{"formula": "gas-phase reaction Sc(OMe)3 → ScH(OMe)2 + HCHO", "xc": "transition-state theory on PBE0-D3(BJ)", "remark": "not checked against measurements; the saddle lies below the separated products", "log10 of the high-pressure-limit rate constant in s⁻¹ at 200 °C": -12.1, "log10 of the high-pressure-limit rate constant in s⁻¹ at 300 °C": -6.8, "log10 of the high-pressure-limit rate constant in s⁻¹ at 400 °C": -3.0}
{"formula": "gas-phase reaction GaMe2(NiPr2) → GaHMe2 + iPrN=CMe2", "xc": "transition-state theory on CCSD(T)//PBE0-D3(BJ)", "remark": "not checked against measurements", "log10 of the high-pressure-limit rate constant in s⁻¹ at 200 °C": -2.4, "log10 of the high-pressure-limit rate constant in s⁻¹ at 300 °C": 0.4, "log10 of the high-pressure-limit rate constant in s⁻¹ at 400 °C": 2.4}
{"formula": "gas-phase reaction TaCl4(NHMe) → TaHCl4 + HN=CH2", "xc": "transition-state theory on ωB97M-V//PBE0-D3(BJ)", "remark": "not checked against measurements; the saddle lies below the separated products", "log10 of the high-pressure-limit rate constant in s⁻¹ at 400 °C": -1.2}